According to PBEsol, the Cl_S–N_S center in molybdenite (molybdenum(IV) sulfide) (P63/mmc) (2H phase, experimental lattice parameters, -1 charge state, Cs symmetry) has a mean distance from N to 3 Mo neighbours (for the defect's N) of 1.983 Å.